{"formula": "wolframite InTaO4", "sg": "P2/c", "xc": "Boltzmann equation in the hybrid HSE06", "proportion of lattice thermal conductivity due to interband phonon tunnelling at room temperature (Boltzmann transport, HSE06) [%]": 2.86, "ratio of maximum to minimum directional lattice thermal conductivity at room temperature from the Boltzmann transport equation with HSE06": 1.70, "lowest principal lattice thermal conductivity κ_lat at room temperature with the HSE06 hybrid functional [W m⁻¹ K⁻¹]": 9.10, "phonon ⟨Γ/ω⟩ at room temperature (HSE06, BTE) [%]": 1.47, "average lattice thermal conductivity at room temperature from the Boltzmann transport equation (HSE06) [W m⁻¹ K⁻¹]": 12.16}
{"formula": "orthorhombic MgGeN2", "xc": "Boltzmann equation in the hybrid HSE06", "proportion of lattice thermal conductivity due to interband phonon tunnelling at room temperature (Boltzmann transport, HSE06) [%]": 0.43, "ratio of maximum to minimum directional lattice thermal conductivity at room temperature from the Boltzmann transport equation with HSE06": 1.08, "lowest principal lattice thermal conductivity κ_lat at room temperature with the HSE06 hybrid functional [W m⁻¹ K⁻¹]": 64.09, "phonon ⟨Γ/ω⟩ at room temperature (HSE06, BTE) [%]": 0.41, "average lattice thermal conductivity at room temperature from the Boltzmann transport equation (HSE06) [W m⁻¹ K⁻¹]": 66.93}
{"formula": "Hf1 O3 Sr1", "sg": "Pnma", "xc": "Boltzmann equation in the hybrid HSE06", "proportion of lattice thermal conductivity due to interband phonon tunnelling at room temperature (Boltzmann transport, HSE06) [%]": 11.97, "ratio of maximum to minimum directional lattice thermal conductivity at room temperature from the Boltzmann transport equation with HSE06": 1.04, "κ_L along the lowest-κ direction at room temperature (HSE06, BTE) [W m⁻¹ K⁻¹]": 4.33, "mode-averaged phonon linewidth normalized by frequency at room temperature with the HSE06 hybrid functional [%]": 2.8, "Tr(κ_ph)/3 at room temperature at the HSE06 level [W m⁻¹ K⁻¹]": 4.42, "lab value": "thermal conductivity 5.2 W/(m K) (orthorhombic perovskite, ceramic, 298 K, corrected to 100% density)"}
{"formula": "Cd1 S4 Zn3", "sg": "P-43m", "xc": "Boltzmann equation in the hybrid HSE06", "proportion of lattice thermal conductivity due to interband phonon tunnelling at room temperature (Boltzmann transport, HSE06) [%]": 1.12, "ratio of maximum to minimum directional lattice thermal conductivity at room temperature from the Boltzmann transport equation with HSE06": 1.00, "κ_L along the lowest-κ direction at room temperature (HSE06, BTE) [W m⁻¹ K⁻¹]": 16.43, "phonon ⟨Γ/ω⟩ at room temperature (HSE06, BTE) [%]": 1.55, "Tr(κ_ph)/3 at room temperature at the HSE06 level [W m⁻¹ K⁻¹]": 16.4}
{"formula": "Mn1 O3 Si1", "sg": "C2/c", "xc": "Boltzmann equation in the hybrid HSE06", "proportion of lattice thermal conductivity due to interband phonon tunnelling at room temperature (Boltzmann transport, HSE06) [%]": 21.29, "phonon ⟨Γ/ω⟩ at room temperature (HSE06, BTE) [%]": 3.46}
{"formula": "Mg1 S4 Zn3", "sg": "P-43m", "xc": "Boltzmann equation in the hybrid HSE06", "proportion of lattice thermal conductivity due to interband phonon tunnelling at room temperature (Boltzmann transport, HSE06) [%]": 1.26, "ratio of maximum to minimum directional lattice thermal conductivity at room temperature from the Boltzmann transport equation with HSE06": 1.00, "lowest principal lattice thermal conductivity κ_lat at room temperature with the HSE06 hybrid functional [W m⁻¹ K⁻¹]": 18.6, "phonon ⟨Γ/ω⟩ at room temperature (HSE06, BTE) [%]": 1.27, "average lattice thermal conductivity at room temperature from the Boltzmann transport equation (HSE06) [W m⁻¹ K⁻¹]": 18.59}
{"formula": "LiAlTe2", "sg": "I-42d", "xc": "Boltzmann equation in the hybrid HSE06", "proportion of lattice thermal conductivity due to interband phonon tunnelling at room temperature (Boltzmann transport, HSE06) [%]": 1.27, "ratio of maximum to minimum directional lattice thermal conductivity at room temperature from the Boltzmann transport equation with HSE06": 1.32, "κ_L along the lowest-κ direction at room temperature (HSE06, BTE) [W m⁻¹ K⁻¹]": 6.61, "phonon ⟨Γ/ω⟩ at room temperature (HSE06, BTE) [%]": 1.22, "average lattice thermal conductivity at room temperature from the Boltzmann transport equation (HSE06) [W m⁻¹ K⁻¹]": 7.32, "directionally averaged HSE06 κ_L at room temperature with 20 nm grains [W m⁻¹ K⁻¹]": 1.69}
{"formula": "CaZn(AsO4)(OH)", "sg": "P212121", "xc": "Boltzmann equation in the hybrid HSE06", "proportion of lattice thermal conductivity due to interband phonon tunnelling at room temperature (Boltzmann transport, HSE06) [%]": 36.20, "ratio of maximum to minimum directional lattice thermal conductivity at room temperature from the Boltzmann transport equation with HSE06": 1.22, "κ_L along the lowest-κ direction at room temperature (HSE06, BTE) [W m⁻¹ K⁻¹]": 1.22, "phonon ⟨Γ/ω⟩ at room temperature (HSE06, BTE) [%]": 4.90, "Tr(κ_ph)/3 at room temperature at the HSE06 level [W m⁻¹ K⁻¹]": 1.39}
{"formula": "N2 O3 Ti3", "sg": "Cmcm", "xc": "Boltzmann equation in the hybrid HSE06", "proportion of lattice thermal conductivity due to interband phonon tunnelling at room temperature (Boltzmann transport, HSE06) [%]": 6.38, "ratio of maximum to minimum directional lattice thermal conductivity at room temperature from the Boltzmann transport equation with HSE06": 1.22, "κ_L along the lowest-κ direction at room temperature (HSE06, BTE) [W m⁻¹ K⁻¹]": 9.10, "phonon ⟨Γ/ω⟩ at room temperature (HSE06, BTE) [%]": 2.78, "average lattice thermal conductivity at room temperature from the Boltzmann transport equation (HSE06) [W m⁻¹ K⁻¹]": 10.34, "directionally averaged HSE06 κ_L at room temperature with 20 nm grains [W m⁻¹ K⁻¹]": 4.01}
{"formula": "Ni2GeO4", "sg": "Pnma", "xc": "Boltzmann equation in the hybrid HSE06", "proportion of lattice thermal conductivity due to interband phonon tunnelling at room temperature (Boltzmann transport, HSE06) [%]": 4.49, "phonon ⟨Γ/ω⟩ at room temperature (HSE06, BTE) [%]": 1.74}
{"formula": "Cs2PtC2", "sg": "P-3m1", "xc": "Boltzmann equation in the hybrid HSE06", "proportion of lattice thermal conductivity due to interband phonon tunnelling at room temperature (Boltzmann transport, HSE06) [%]": 2.27, "ratio of maximum to minimum directional lattice thermal conductivity at room temperature from the Boltzmann transport equation with HSE06": 15.24, "κ_L along the lowest-κ direction at room temperature (HSE06, BTE) [W m⁻¹ K⁻¹]": 1.02, "phonon ⟨Γ/ω⟩ at room temperature (HSE06, BTE) [%]": 2.84, "Tr(κ_ph)/3 at room temperature at the HSE06 level [W m⁻¹ K⁻¹]": 5.9}
{"formula": "rhombohedral NdAl3(BO3)4", "xc": "Boltzmann equation in the hybrid HSE06", "proportion of lattice thermal conductivity due to interband phonon tunnelling at room temperature (Boltzmann transport, HSE06) [%]": 6.46, "ratio of maximum to minimum directional lattice thermal conductivity at room temperature from the Boltzmann transport equation with HSE06": 1.06, "κ_L along the lowest-κ direction at room temperature (HSE06, BTE) [W m⁻¹ K⁻¹]": 9.01, "phonon ⟨Γ/ω⟩ at room temperature (HSE06, BTE) [%]": 1.09, "Tr(κ_ph)/3 at room temperature at the HSE06 level [W m⁻¹ K⁻¹]": 9.4}
{"formula": "Cu2GeSeS2", "sg": "Imm2", "xc": "Boltzmann equation in the hybrid HSE06", "proportion of lattice thermal conductivity due to interband phonon tunnelling at room temperature (Boltzmann transport, HSE06) [%]": 3.28, "ratio of maximum to minimum directional lattice thermal conductivity at room temperature from the Boltzmann transport equation with HSE06": 1.42, "lowest principal lattice thermal conductivity κ_lat at room temperature with the HSE06 hybrid functional [W m⁻¹ K⁻¹]": 2.96, "phonon ⟨Γ/ω⟩ at room temperature (HSE06, BTE) [%]": 3.98, "average lattice thermal conductivity at room temperature from the Boltzmann transport equation (HSE06) [W m⁻¹ K⁻¹]": 3.52}
{"formula": "Ho2O2S", "sg": "P-3m1", "xc": "Boltzmann equation in the hybrid HSE06", "proportion of lattice thermal conductivity due to interband phonon tunnelling at room temperature (Boltzmann transport, HSE06) [%]": 0.64, "ratio of maximum to minimum directional lattice thermal conductivity at room temperature from the Boltzmann transport equation with HSE06": 1.51, "κ_L along the lowest-κ direction at room temperature (HSE06, BTE) [W m⁻¹ K⁻¹]": 10.92, "phonon ⟨Γ/ω⟩ at room temperature (HSE06, BTE) [%]": 1.13, "Tr(κ_ph)/3 at room temperature at the HSE06 level [W m⁻¹ K⁻¹]": 14.65}
{"formula": "Mg1 S3 Zn2", "sg": "Cmc21", "xc": "Boltzmann equation in the hybrid HSE06", "proportion of lattice thermal conductivity due to interband phonon tunnelling at room temperature (Boltzmann transport, HSE06) [%]": 0.93, "ratio of maximum to minimum directional lattice thermal conductivity at room temperature from the Boltzmann transport equation with HSE06": 1.16, "κ_L along the lowest-κ direction at room temperature (HSE06, BTE) [W m⁻¹ K⁻¹]": 14.44, "phonon ⟨Γ/ω⟩ at room temperature (HSE06, BTE) [%]": 1.27, "average lattice thermal conductivity at room temperature from the Boltzmann transport equation (HSE06) [W m⁻¹ K⁻¹]": 15.52, "directionally averaged HSE06 κ_L at room temperature with 20 nm grains [W m⁻¹ K⁻¹]": 2.83}
{"formula": "ilmenite-type MgGeO3", "sg": "R-3", "xc": "Boltzmann equation in the hybrid HSE06", "proportion of lattice thermal conductivity due to interband phonon tunnelling at room temperature (Boltzmann transport, HSE06) [%]": 2.34, "ratio of maximum to minimum directional lattice thermal conductivity at room temperature from the Boltzmann transport equation with HSE06": 1.29, "κ_L along the lowest-κ direction at room temperature (HSE06, BTE) [W m⁻¹ K⁻¹]": 13.70, "mode-averaged phonon linewidth normalized by frequency at room temperature with the HSE06 hybrid functional [%]": 1.2, "Tr(κ_ph)/3 at room temperature at the HSE06 level [W m⁻¹ K⁻¹]": 16.31}